{"compound": "Sb1 Se8 V4", "space_group": "I-4m2, tetragonal", "method": "DFT (r2SCAN)", "saturation magnetic polarisation Js [T]": 0.31, "Fermi-level spin polarization [%]": 58}
{"compound": "Al2 Ga2 Mg7", "space_group": "C2/m, monoclinic", "method": "DFT (r2SCAN)", "reflectance at 450 nm [%]": 83, "reflectance at 550 nm [%]": 83, "reflectance at 633 nm [%]": 83, "reflectance at 650 nm [%]": 83}